* aqueous [Ru(CH₅N)(H₂O)₅]³⁺ ion, octahedral, doublet, ligand bound by 1 amine N; ligand, in any protonation state: methylamine: B3LYP-D4/C-PCM with 12 explicit outer waters average bond distance between Ru and the amine N of the ligand 2.088 Å, average ruthenium–water bond length 2.069 Å, no. of H-bonds donated to outer H₂O 11, number of solute–outer water hydrogen bonds with the solute as acceptor 2
* aqueous [Ru(NH2OH)2(OH)(H2O)3]²⁺, octahedral, doublet, ligand bound by 2 amine N, protonated at O on N ×2; ligand, in any protonation state: hydroxylamine: B3LYP-D4/C-PCM with 12 explicit outer waters average bond distance between Ru and the amine N of the ligand 2.072 Å, average Ru–O(hydroxide) bond length 1.965 Å, average ruthenium–water bond length 2.115 Å, no. of H-bonds donated to outer H₂O 9, number of solute–outer water hydrogen bonds with the solute as acceptor 4
* [Ru(NH₂OH)₂(H₂O)₄]²⁺ in aqueous solution, octahedral, singlet, ligand bound by 2 amine N, protonated at O on N ×2; ligand, in any protonation state: hydroxylamine: B3LYP-D4/C-PCM with 12 explicit outer waters average bond distance between Ru and the amine N of the ligand 2.072 Å, average ruthenium–water bond length 2.170 Å, no. of H-bonds donated to outer H₂O 10, number of solute–outer water hydrogen bonds with the solute as acceptor 5
* aqueous [Ru(NH2OH)(H2O)5]²⁺, octahedral, singlet, ligand bound by 1 amine N, protonated at O on N; ligand, in any protonation state: hydroxylamine: B3LYP-D4/C-PCM with 12 explicit outer waters average bond distance between Ru and the amine N of the ligand 2.061 Å, average ruthenium–water bond length 2.158 Å, no. of H-bonds donated to outer H₂O 9, number of solute–outer water hydrogen bonds with the solute as acceptor 4